Calculated properties

Within vdW-DF-cx, iridium ditelluride [P2/m, No. 10] is found to have a crystallographic density D_x of 10.36 g/cm³, an E_compound − E_competing phases of 12 meV atom⁻¹ and a density of states at the Fermi level of 0.41 per eV per atom. When IrTe2 (P-3m1) is measured, the density is 10.3 g/cm³ (X-ray density).

the strontium cadmium iridium oxide Sr2CdIrO6 [P21/c, No. 14] was studied in r²SCAN, where its crystallographic density D_x equals 7.05 g/cm³, its E_compound − E_competing phases equals -28 meV atom⁻¹ and its cohesive energy equals 4.82 eV/atom.

Within r2SCAN+U, the nickel palladium platinum oxide Ni2PdPtO6 [R3, No. 146] is found to have a crystallographic density D_x of 8.18 g/cm³ and an E_compound − E_competing phases of 2 meV atom⁻¹.

Within r²SCAN, zirconium sulfocarbide MAX phase is found to have a crystallographic density D_x of 6.06 g/cm³, an E_compound − E_competing phases of -55 meV atom⁻¹, a cohesive energy of 7.03 eV/atom and a density of states at the Fermi level of 0.17 per eV per atom. Experiment gives it a density of 6.2 g/cm³ (theoretical density from lattice parameters).

Zn3Cs2SiTe6 [C2/c, No. 15] was studied in r2SCAN+rVV10, where its crystallographic density D_x equals 4.97 g/cm³ and its cohesive energy equals 2.90 eV/atom.

Within r²SCAN, Al3BeAs3Te [R3m, No. 160] is found to have a crystallographic density D_x of 4.02 g/cm³, an E_compound − E_competing phases of 14 meV atom⁻¹ and a cohesive energy of 3.75 eV/atom.

the magnesium vanadium oxide MgVO3 [Pnma, No. 62] was studied in r2SCAN+U, where its crystallographic density D_x equals 4.30 g/cm³ and its E_compound − E_competing phases equals 79 meV atom⁻¹.

Within r2SCAN+rVV10, SnCaSr2Se2S2 [Cm, No. 8] is found to have a crystallographic density D_x of 4.24 g/cm³ and a cohesive energy of 4.56 eV/atom.

Within r²SCAN, BaRb5CsSi8O20 [Pc, No. 7] is found to have a crystallographic density D_x of 3.59 g/cm³, an E_compound − E_competing phases of 46 meV atom⁻¹ and a cohesive energy of 5.66 eV/atom.

Re3H [P-31m] was studied in r²SCAN, where its crystallographic density D_x equals 20.27 g/cm³, its E_compound − E_competing phases equals 3 meV atom⁻¹, its cohesive energy equals 6.24 eV/atom and its density of states at the Fermi level equals 0.39 per eV per atom.

Within optB86b-vdW, BiCd(OH)Te2·5H2O [Cm, No. 8] is found to have a crystallographic density D_x of 3.81 g/cm³ and an E_compound − E_competing phases of 42 meV atom⁻¹.

Al2Ag2Se3S [C2, No. 5] was studied in r²SCAN, where its crystallographic density D_x equals 4.72 g/cm³, its E_compound − E_competing phases equals 3 meV atom⁻¹ and its cohesive energy equals 3.71 eV/atom.

the potassium niobium sulfide KNbS2 [P63/mmc, No. 194] was studied in r2SCAN+rVV10, where its crystallographic density D_x equals 4.11 g/cm³, its E_compound − E_competing phases equals -25 meV atom⁻¹ and its cohesive energy equals 4.89 eV/atom.

K2BeGeS4 [C2] was studied in r²SCAN, where its crystallographic density D_x equals 2.37 g/cm³, its E_compound − E_competing phases equals 31 meV atom⁻¹ and its cohesive energy equals 3.76 eV/atom.

Within GGA-PBEsol, ScCuBe4 [Cmmm] is found to have a crystallographic density D_x of 3.71 g/cm³, an E_compound − E_competing phases of -2 meV atom⁻¹ and a density of states at the Fermi level of 0.36 per eV per atom.

the lutetium sulfide LuS2 [Pnma, No. 62] was studied in vdW-DF3-opt2, where its crystallographic density D_x equals 7.03 g/cm³ and its E_compound − E_competing phases equals 16 meV atom⁻¹.